DFT results

| Crystal | Case | Functional | Remark | Result |
|---|---|---|---|---|
| otherwise H-covered GaN(0001) | reaction NH3(g) + CH3* → NH2* + CH4(g) (exchange with a surface group; the molecule's H atom bonds to the surface group's C atom, and the rest of the molecule stays on the surface) at a surface Al atom next to Ga, H on three top atoms in four, a neighbouring Ga bears H, 1.05 nm² cell | transition-state theory on r2SCAN+rVV10 | not checked against measurements | log10 of the rate constant of crossing the barrier in s⁻¹ (from the adsorbed state, 700 °C) 7.3; log10 of the rate constant of crossing the barrier in s⁻¹ (from the adsorbed state, 900 °C) 8.2; log10 of the rate constant of crossing the barrier in s⁻¹ (from the adsorbed state, 1100 °C) 8.9 |
| hydroxylated α-cristobalite SiO<sub>2</sub>(101) with 4.9 single silanols per nm² | reaction Sn-O-H* + HfCl4 → Sn-O-HfCl3* + HCl (next cycle's ligand exchange; following O-H* + SnCl4 → O-SnCl3* + HCl and then O-SnCl3* + H2O → O-SnCl2(OH)* + HCl and then O-SnCl2(OH)* + H2O → O-SnCl(OH)2* + HCl and then O-SnCl(OH)2* + H2O → O-Sn(OH)3* + HCl; the grafted Sn is bonded to one O and one OH of the surface), 1.63 nm² cell | transition-state theory on r2SCAN+rVV10 | this method missed its lab check on barriers; a lower path may exist; the products lie above the transition state; the starting surface has a lower form | log10 of the rate constant of crossing the barrier in s⁻¹ (from the adsorbed state, 100 °C) -0.6; log10 of the rate constant of crossing the barrier in s⁻¹ (from the adsorbed state, 200 °C) 2.4; log10 of the rate constant of crossing the barrier in s⁻¹ (from the adsorbed state, 300 °C) 4.3; log10 of the rate constant of crossing the barrier in s⁻¹ (from the adsorbed state, 400 °C) 5.7 |
| hydroxylated α-Al<sub>2</sub>O<sub>3</sub>(0001) surface (15.3 bridging OH nm⁻²) | reaction O-H* + (O)2AlEt* → (O)3Al* + C2H6 (later ligand exchange; following O-H* + AlEt3 → O-AlEt2* + C2H6 and then O-H* + O-AlEt2* → (O)2AlEt* + C2H6; the grafted Al is bonded to two O and one OH of the surface), 1.37 nm² cell | transition-state theory on rev-vdW-DF2//r2SCAN+rVV10 | r2SCAN+rVV10 missed its lab check on barriers | log10 of the rate constant of crossing the barrier in s⁻¹ (100 °C) 0.4; log10 of the rate constant of crossing the barrier in s⁻¹ (200 °C) 3.0; log10 of the rate constant of crossing the barrier in s⁻¹ (300 °C) 4.7; log10 of the rate constant of crossing the barrier in s⁻¹ (400 °C) 6.0 |
| β-Si<sub>3</sub>N<sub>4</sub>(0001) slab with 6.0 NH<sub>2</sub> and 6.0 NH surface sites per nm² | reaction N-GaMe2* + N2H4 → N-GaMe(NHNH2)* + CH4 (co-reactant's ligand exchange; following N-H* + GaMe3 → N-GaMe2* + CH4; the grafted Ga is bonded to one N and one NH2 of the surface), 1.50 nm² cell | transition-state theory on HSE06-D3(BJ)//r2SCAN+rVV10 | r2SCAN+rVV10 missed its lab check on barriers | log10 of the rate constant of crossing the barrier in s⁻¹ (from the adsorbed state, 100 °C) -6.2; log10 of the rate constant of crossing the barrier in s⁻¹ (from the adsorbed state, 200 °C) -2.1; log10 of the rate constant of crossing the barrier in s⁻¹ (from the adsorbed state, 300 °C) 0.5; log10 of the rate constant of crossing the barrier in s⁻¹ (from the adsorbed state, 400 °C) 2.4 |
| chlorinated monoclinic HfO<sub>2</sub>(-111) at 2.3 terminal plus 6.9 bridging Cl per nm² | etch step *HfCl2 + *O + HF(g) + HF(g) → *HfCl2-F + *O-H + HF(g), where F is shared with Hf (HF splitting its H-F bond over HfCl2 and O, with a second HF as the proton's relay), at a site where one Hf atom starts bonded to O at 1.98, O at 2.03, O at 2.06, O at 2.17, O at 2.31, Cl at 2.42, Cl at 2.73 Å, 1.31 nm² cell | transition-state theory on ωB97M-V//r2SCAN+rVV10 | not checked against measurements; a higher saddle may lie on the way; includes the strain of a crowded layer | log10 of the rate constant of crossing the barrier in s⁻¹ (from the adsorbed state, 25 °C) -11.5; log10 of the rate constant of crossing the barrier in s⁻¹ (from the adsorbed state, 250 °C) -2.2; log10 of the rate constant of crossing the barrier in s⁻¹ (from the adsorbed state, 600 °C) 2.7 |
| Ge(001) 2×1 surface without co-adsorbates | reaction AlCl2* → AlCl* + Cl* (decomposition of an adsorbed fragment; the group's Cl moves to a surface Ge atom that is bonded to its site, and its Al atom bonds to a surface Ge atom that is two bonds from its site) at neighbouring atoms of two dimers in one row (Ge-AlCl2 and Ge-Cl), 2.56 nm² cell | transition-state theory on rev-vdW-DF2//r2SCAN+rVV10 | r2SCAN+rVV10 missed its lab check on barriers; a higher saddle may lie on the way; a state with two lone dangling bonds may have a lower, spin-polarized form; the surface rearranged as it relaxed | log10 of the rate constant of crossing the barrier in s⁻¹ (300 °C) 0.3; log10 of the rate constant of crossing the barrier in s⁻¹ (400 °C) 2.1; log10 of the rate constant of crossing the barrier in s⁻¹ (500 °C) 3.5 |
| clean InP (110) | reaction Te (adatom) + P (top layer) → Te (top layer) + P (adatom) (an adatom's exchange into the top layer), 1.47 nm² cell | transition-state theory on r2SCAN+rVV10 | not checked against measurements | log10 of the rate constant of crossing the barrier in s⁻¹ (400 °C) 5.0; log10 of the rate constant of crossing the barrier in s⁻¹ (550 °C) 6.5; log10 of the rate constant of crossing the barrier in s⁻¹ (700 °C) 7.4 |
| bare bixbyite In2O3(111) | ligand transfer O* + SOF2 → O-SOF* + F*, which hands F to a top In atom (originally bonded to 5 O), 1.78 nm² cell | transition-state theory on ωB97M-V//r2SCAN+rVV10 | not checked against measurements; a higher saddle may lie on the way; a ligand has nearly transferred in the adsorbed state | log10 of the rate constant of crossing the barrier in s⁻¹ (from the adsorbed state, 150 °C) -0.2; log10 of the rate constant of crossing the barrier in s⁻¹ (from the adsorbed state, 250 °C) 2.4; log10 of the rate constant of crossing the barrier in s⁻¹ (from the adsorbed state, 350 °C) 4.1 |
| unpassivated W(110) surface | reaction NH2* → NH* + H* (ligand's decomposition on a metal; following NH3 → NH2* + H), 1.13 nm² cell | transition-state theory on r2SCAN+rVV10 | not checked against measurements | log10 of the rate constant of crossing the barrier in s⁻¹ (100 °C) 8.5; log10 of the rate constant of crossing the barrier in s⁻¹ (200 °C) 9.5; log10 of the rate constant of crossing the barrier in s⁻¹ (300 °C) 10.1; log10 of the rate constant of crossing the barrier in s⁻¹ (400 °C) 10.6 |
| hydroxylated anatase TiO2(001), with 4.7 terminal OH per nm² | reaction OH* + phenol → OPh* + H2O (surface group's replacement), 1.28 nm² cell | transition-state theory on rev-vdW-DF2//r2SCAN+rVV10 | not checked against measurements; the products lie above the transition state | log10 of the rate constant of crossing the barrier in s⁻¹ (from the adsorbed state, 300 °C) 7.8; log10 of the rate constant of crossing the barrier in s⁻¹ (from the adsorbed state, 400 °C) 8.5 |
| (110)-oriented MgF<sub>2</sub> surface | ligand transfer F* + B(CH3)3 → CH3* + BF(CH3)2, which hands CH3 to a top Mg atom (originally bonded to 5 F), 1.58 nm² cell | transition-state theory on HSE06-D3(BJ)//r2SCAN+rVV10 | r2SCAN+rVV10 missed its lab check on barriers; a lower path may exist; the products lie above the transition state | log10 of the rate constant of crossing the barrier in s⁻¹ (from the adsorbed state, 150 °C) -13.4; log10 of the rate constant of crossing the barrier in s⁻¹ (from the adsorbed state, 250 °C) -8.3; log10 of the rate constant of crossing the barrier in s⁻¹ (from the adsorbed state, 350 °C) -4.8 |
| AlN(0001) with H covering the rest of the surface | reaction H2O(g) + C2H5* → OH* + C2H6(g) (exchange with a surface group; the molecule's H atom bonds to the surface group's C atom, and the rest of the molecule stays on the surface) at a surface Al atom, H on three top atoms in four, a neighbouring Al bears H, 1.00 nm² cell | transition-state theory on RPBE//r2SCAN+rVV10 | not checked against measurements; the surface rearranged as it relaxed | log10 of the rate constant of crossing the barrier in s⁻¹ (from the adsorbed state, 1100 °C) 9.9; log10 of the rate constant of crossing the barrier in s⁻¹ (from the adsorbed state, 1350 °C) 10.4; log10 of the rate constant of crossing the barrier in s⁻¹ (from the adsorbed state, 1600 °C) 10.8 |
| Si(110), with one F on each top Si atom | etch step (*Si)SiF3 + Cl(g) → *Si• + SiClF3(g) (Cl• breaking the last Si-Si back bond; once the site has reacted with 2 F2), 1.25 nm² cell | transition-state theory on HSE06-D3(BJ)//r2SCAN+rVV10 with a ωB97M-V cluster correction | r2SCAN+rVV10 missed its lab check on barriers; a barrierless path may exist; semilocal DFT tends to lower or remove radicals' barriers | log10 of the rate constant of crossing the barrier in s⁻¹ (from the adsorbed state, 25 °C) 4.0 |
| otherwise clean GaAs(111)B-2×2 | reaction C(CH3)3* → H* + CH2C(CH3)2(g) (β-hydride elimination; the group's β H atom goes to the As atom that bore the alkyl) at two atoms of one trimer (As-C(CH3)3 and bare As), 1.66 nm² cell | transition-state theory on rev-vdW-DF2//r2SCAN+rVV10 | not checked against measurements; other bonds change too | log10 of the rate constant of crossing the barrier in s⁻¹ (from the start of the path, 400 °C) 6.7; log10 of the rate constant of crossing the barrier in s⁻¹ (from the start of the path, 550 °C) 8.1; log10 of the rate constant of crossing the barrier in s⁻¹ (from the start of the path, 700 °C) 9.2 |
| otherwise clean InP(110) | reaction Cl* + H* → HCl(g) (recombinative desorption) at two bonded surface atoms (In-Cl and P-H), 1.47 nm² cell | transition-state theory on r2SCAN+rVV10 | this method missed its lab check on barriers; the products lie above the transition state | log10 of the rate constant of crossing the barrier in s⁻¹ (400 °C) 3.5; log10 of the rate constant of crossing the barrier in s⁻¹ (550 °C) 5.2; log10 of the rate constant of crossing the barrier in s⁻¹ (700 °C) 6.4 |
| β-ZrF4(-111) | ligand transfer F* + AlCl(CH3)2 → CH3* + AlFCl(CH3), which hands CH3 to a top Zr atom (originally bonded to 6 F), 1.80 nm² cell | transition-state theory on r2SCAN+rVV10 | this method missed its lab check on barriers; a higher saddle may lie on the way; a lower path may exist; the barrier may be largely the molecule's release from another site; the products lie above the transition state | log10 of the rate constant of crossing the barrier in s⁻¹ (from the adsorbed state, 150 °C) 7.2; log10 of the rate constant of crossing the barrier in s⁻¹ (from the adsorbed state, 250 °C) 8.0; log10 of the rate constant of crossing the barrier in s⁻¹ (from the adsorbed state, 350 °C) 8.5 |
| (-111) surface of monoclinic ZrO<sub>2</sub>, hydroxylated with 4.5 bridging OH per nm² | reaction O-H* + HfCp(NMe2)3 → O-Hf(C5H5)(NMe2)2* + HNMe2 (first ligand exchange), 1.33 nm² cell | transition-state theory on rev-vdW-DF2//r2SCAN+rVV10 | r2SCAN+rVV10 missed its lab check on barriers | log10 of the rate constant of crossing the barrier in s⁻¹ (from the adsorbed state, 100 °C) 10.3; log10 of the rate constant of crossing the barrier in s⁻¹ (from the adsorbed state, 200 °C) 10.9; log10 of the rate constant of crossing the barrier in s⁻¹ (from the adsorbed state, 300 °C) 11.3; log10 of the rate constant of crossing the barrier in s⁻¹ (from the adsorbed state, 400 °C) 11.6 |
| clean wurtzite ZnO(10-10) surface | reaction Si2Cl6 → SiCl3* + SiCl3* (dissociative adsorption; SiCl3 = trichlorosilyl), 1.34 nm² cell | transition-state theory on RPBE//r2SCAN+rVV10 | r2SCAN+rVV10 missed its lab check on barriers | log10 of the rate constant of crossing the barrier in s⁻¹ (from the adsorbed state, 100 °C) 8.5 |
| amorphous InGaZnO4 with 6.9 OH per nm² | reaction O-H* + In(NMe2)3 → O-In(NMe2)2* + HNMe2 (first ligand exchange), 1.16 nm² cell | transition-state theory on r2SCAN+rVV10 | this method missed its lab check on barriers; a barrierless path may exist; a higher saddle may lie on the way; a lower path may exist; one patch of a glass that a learned potential made; the products lie above the transition state | log10 of the rate constant of crossing the barrier in s⁻¹ (from the adsorbed state, 100 °C) 3.8; log10 of the rate constant of crossing the barrier in s⁻¹ (from the adsorbed state, 200 °C) 5.7; log10 of the rate constant of crossing the barrier in s⁻¹ (from the adsorbed state, 300 °C) 7.0; log10 of the rate constant of crossing the barrier in s⁻¹ (from the adsorbed state, 400 °C) 7.9 |
| otherwise clean Si(001)-2×1 with a top layer of Ge | reaction CH2CH(CH3)2* → H* + CH2C(CH3)2(g) (β-hydride elimination; the group's β H atom goes to a surface Ge atom that is two bonds from its site) at the two atoms of one dimer (Ge-CH2CH(CH3)2 and Ge-H), 2.36 nm² cell | transition-state theory on RPBE//r2SCAN+rVV10 | not checked against measurements; a state with two lone dangling bonds may have a lower, spin-polarized form | log10 of the rate constant of crossing the barrier in s⁻¹ (400 °C) 4.1; log10 of the rate constant of crossing the barrier in s⁻¹ (600 °C) 6.3; log10 of the rate constant of crossing the barrier in s⁻¹ (800 °C) 7.6; log10 of the rate constant of crossing the barrier in s⁻¹ (1000 °C) 8.6 |
| TiN(111) surface with every next-layer N site taken by O and H bound to one O in three | reaction O-H* + WF6 → O-WF5* + HF (first ligand exchange), 0.93 nm² cell | transition-state theory on rev-vdW-DF2//r2SCAN+rVV10 | r2SCAN+rVV10 missed its lab check on barriers | log10 of the rate constant of crossing the barrier in s⁻¹ (from the adsorbed state, 300 °C) 5.0; log10 of the rate constant of crossing the barrier in s⁻¹ (from the adsorbed state, 400 °C) 6.0 |
| zinc-blende ZnS(110) with 1 ML of H<sub>2</sub>S (one per surface Zn), one third dissociated to SH + H | reaction S-H* + AlMe3 → S-AlMe2* + CH4 (first ligand exchange), 1.22 nm² cell | transition-state theory on HSE06-D3(BJ)//r2SCAN+rVV10 | r2SCAN+rVV10 missed its lab check on barriers; the reference surface relaxed to a lower form | log10 of the rate constant of crossing the barrier in s⁻¹ (from the adsorbed state, 100 °C) 8.9; log10 of the rate constant of crossing the barrier in s⁻¹ (from the adsorbed state, 200 °C) 9.6; log10 of the rate constant of crossing the barrier in s⁻¹ (from the adsorbed state, 300 °C) 10.1; log10 of the rate constant of crossing the barrier in s⁻¹ (from the adsorbed state, 400 °C) 10.5 |
| Rh(111) with 1.0×10¹⁴ cm⁻² F adsorbed on the terrace | etch step *RhF3 + *F → RhF4(g) (the Rh is an adatom, and takes F from the terrace), 0.99 nm² cell | transition-state theory on RPBE//r2SCAN+rVV10 | not checked against measurements; a higher saddle may lie on the way; its electronic state is in doubt; r2SCAN+rVV10's magnetism here may be an artefact; the initial surface has a lower form; the products lie above the transition state | log10 of the rate constant of crossing the barrier in s⁻¹ (25 °C) 8.3; log10 of the rate constant of crossing the barrier in s⁻¹ (250 °C) 10.4; log10 of the rate constant of crossing the barrier in s⁻¹ (600 °C) 11.5 |
| (0001) surface of InN, hydrogen-terminated away from the reaction site | reaction CH3* + H* → CH2* + H2(g) (elimination from an adsorbed fragment; the group's H leaves with the other site's H) at two neighbouring top atoms (In-CH3 and In-H), H on three top atoms in four, 1.30 nm² cell | transition-state theory on RPBE//r2SCAN+rVV10 | not checked against measurements | log10 of the rate constant of crossing the barrier in s⁻¹ (400 °C) -4.8; log10 of the rate constant of crossing the barrier in s⁻¹ (550 °C) -1.9; log10 of the rate constant of crossing the barrier in s⁻¹ (700 °C) 0.1 |